LAK on r2SCAN geometries predicts that an H atom (neighbours Zn at 1.79 Å (which has 4 O), Zn at 1.97 Å (4 O), In at 2.30 Å (5 O); nearest O at 2.30 and 2.36 Å) at interstitial H (charge 0; as H on metal; nearest metals Zn at 1.8 Å, Zn at 2.0 Å, In at 2.3 Å, Ga at 2.7 Å and Ga at 3.1 Å) in amorphous InGaZnO4 cooled from the melt at 270 K/ps (remark: a learned potential made the glass; this form is never the stable one in HSE06) has a local s spin magnetization inside the PAW sphere of 0.188 electrons.